Simulation summary

Q: What does r²SCAN give for a Ga atom (neighbours O at 1.87, 1.89, 1.93 and 1.94 Å; H at 1.81 Å; nearest metal In at 3.02 Å; 1.81 Å from the defect) at interstitial H (charge -1; as H on metal; nearest metals Ga at 1.8 Å, In at 1.8 Å, Zn at 2.5 Å, In at 2.8 Å and Ga at 2.8 Å) in amorphous In-Ga-Zn oxide (In:Ga:Zn = 4:2:3) (remark: such values missed their lab check; a learned potential made the glass; usually not the lowest form at this charge)?
A: The quadrupole coupling C_Q of ⁷¹Ga is -12.1 MHz and the field-gradient asymmetry η is 0.39.

Q: What does LAK on r2SCAN geometries give for an O atom (bonded to 2 Ga and 1 Zn; 3.86 Å from the defect) at interstitial H (charge +1; as a hydroxyl; nearest metals Ga at 2.4 Å, Zn at 2.5 Å, Ga at 2.9 Å, In at 3.0 Å and In at 3.0 Å) in amorphous oxide with a metal composition of In:Ga:Zn = 1:3:2 (remark: such values missed their lab check; a learned potential made the glass; the sign means little, as η is near 1)?
A: The quadrupole coupling C_Q of ¹⁷O is 4.81 MHz.

Q: What does RPBE//rev-vdW-DF2 give for the reaction Ru(CH2CHCHCH2)(PhEt)(g) + 16 CH3CH2OH(g) → Ru(s) + 16 CH3CHO(g) + 12 CH4(g) (PhEt: ethylbenzene) (remark: this method missed its lab check, putting depositions too far uphill)?
A: The electronic reaction energy is -2.25 eV, the reaction free energy with each gas at 1 bar (200 °C) is -12.32 eV, the reaction free energy with each gas at 1 bar (300 °C) is -14.01 eV and the reaction free energy with each gas at 1 bar (400 °C) is -15.70 eV.

Q: What does CCSD(T)//ωB97X-D3(BJ) give for the loss of F⁻ from GeFCl3 on gas-phase electron attachment to leave neutral GeCl3 (remark: not checked against measurements)?
A: The thermochemical threshold energy at 0 K is 1.87 eV.

Q: What does DLPNO-CCSD(T)/CBS//B3LYP-D4 plus ωB97M-V/SMD solvation give for the reaction of the SiO2 model cluster Si(OH)F2-OSiH3 with two molecules of HF in water that breaks the Si–O bond (1 M pre-complexed etchant, +3 explicit H2O, associative route) (remark: this method missed its lab check; the change with temperature is unreliable)?
A: The log10 of the Eyring rate per bond in s⁻¹ (80 °C, 1 mol/L of preassociated etchant) is 4.3.

Q: What does LAK ΔSCF on r2SCAN geometries give for a random atom in gallium zinc oxide (amorphous, 5 Ga per 1 Zn) (without defects) (remark: not checked against measurements; a learned potential made the glass)?
A: The core-level Ga 2p binding-energy shift (relative to its element's mean in the defect-free film, mean over 4 sites) is -0.06 eV, the core-level Ga 2p binding-energy shift (relative to its element's mean in the defect-free film, lowest of 4 sites) is -0.41 eV, the core-level Ga 2p binding-energy shift (relative to its element's mean in the defect-free film, highest of 4 sites) is 0.21 eV, the scatter (1σ) of the core-level Ga 2p binding-energy shift (over 4 sites) is 0.26 eV, the core-level O 1s binding-energy shift (relative to its element's mean in the defect-free film, mean over 16 sites) is 0.05 eV and the core-level O 1s binding-energy shift (relative to its element's mean in the defect-free film, lowest of 16 sites) is -0.99 eV.

Task: estimate the HSE06+rVV10 on r2SCAN+rVV10 geometries result for one Mo atom on a free-standing pristine MoSe2 monolayer with the trigonal prismatic 1H structure (remark: not checked against measurements; a trap on the path costs more to leave; assumes that the spin changes freely).
Answer: barrier to pass through the sheet from where it lands 0.87 eV

Q: What does PBEsol ΔSCF on r2SCAN+rVV10 geometries give for a C atom (in C6H20InN3; bonded to 3 H and N; 1.2 Å above the adsorbate-free surface's top heavy atom) of reacted In(NMe2)3 (turned into C6H20InN3 (with H2 from the slab, on O)) on silanol-terminated SiO2 (α-cristobalite, (101) face) with 4.9 single ≡Si–OH sites per nm² (adsorbate coverage of 0.61 per nm²) (remark: its lab check passed, but had no case like this; other products may be lower)?
A: The core-level C 1s binding energy (from the vacuum level of the adsorbate-free surface, calibrated to one measured line) is 291.00 eV.

Task: estimate the r2SCAN + transition-state theory with a kT/h prefactor result for a Si dangling bond (backed by three N) near the interface of Si3N4 on GaN(1-100) (5.0 Å into the amorphous Si3N4 from interface 2, total charge 0, reaction: Si• + H2 → Si-H + H) (remark: one path at one site in one model; the released atom ends up bonded, not free; an end point may not be fully relaxed; the bonds that change differ from those named; more than one step, with one saddle converged; not checked against measurements).
Answer: log10 of the zero-point-corrected forward rate per second (at 125 °C) 9.7 and log10 of the zero-point-corrected forward rate per second (at 400 °C) 11.3

Q: What does r2SCAN+rVV10 give for an unsupported (001) slab of rutile TiO2 (space group P42/mnm) containing 7 cation layers (no adsorbates) (remark: not checked against measurements)?
A: The surface stress along the cell's 4.58 Å edge (positive if tensile) is 1.36 N/m, the surface stress perpendicular to the cell's 4.58 Å edge (positive if tensile) is 1.36 N/m and the magnitude of the shear surface stress along the cell's 4.58 Å edge is 3.10 N/m.

Q: What does CCSD(T)//ωB97X-D3(BJ) give for the gas-phase DEA reaction SbOF2 + e⁻ → SbOF⁻ + F (remark: not checked against measurements)?
A: The thermochemical threshold energy at 0 K is 1.33 eV.

Task: estimate the HSE06 result for N on O's site in amorphous InGaZnO4 of low density (5.24 g/cm³) (at an O site originally bonded to Ga at 1.81 Å, Ga at 1.86 Å, Zn at 2.00 Å, Fermi level at the conduction band minimum, against ½N2 and ½O2) (remark: a learned potential made the glass; not checked against measurements, and a related check on crystals missed; one site in one model; includes a lasting rearrangement of the glass).
Answer: formation energy (charge +1) 6.11 eV